LaIrAl3, (100) film, ca. 9 Å thick, outermost aluminum exchanged for gallium by GGA-PBEsol -> workfunction 3.89 eV
BaCoTe2O8 in C2/m, (100) surface, 12.7-Å-thick slab by r²SCAN -> maximum site-projected spin moment 2.598 μ_B
NaAu3ZrTe4 in P-43m, Au_Na^0 defect, 36 atoms per supercell by DD-PBE0 -> theoretical largest energy gap near the Fermi level 1.126 eV, theoretical E_LUMO − E_HOMO 1.126 eV
B2 ScAu, (110) surface, 4.7-Å-thick slab by r²SCAN -> workfunction 3.71 eV
HfTaS2Se2 in P3m1, S_Se^0 defect (next to 3 Hf), 24 atoms per supercell by r²SCAN+D3(BJ) -> average displacement of first-nearest-neighbor atoms away from the defect site -0.019 angstrom, largest atomic shift in the host crystal 0.020 angstrom
Co3Cu3S8 in R-3m, Ni substituting for Cu (6-fold site), 1 in 6 by MACE-MPA-0 (machine-learned potential) -> energy of substitution -1.19 eV
2H-BaNiO3 in P63/mmc, Ge substituting for O, 1 in 18 by PBEsol+DMFT -> long-time d-shell moment in the paramagnet (maximum over sites) 0.908 μ_B, largest unscreened (instantaneous) d-shell local moment 1.333 μ_B
CsAcTe2 in R-3m, (11-20) surface, 7.2 Å film by GGA-PBEsol -> theoretical minimum direct energy gap 1.286 eV